Simulation summary

At the PBEsol+D3(BJ) level, a neutral Al antisite on the P site (next to 4 Al) in Al2GaP3 (#156) (24-atom cell) shows a calculated highest occupied to lowest unoccupied eigenvalue gap of 0.000 eV.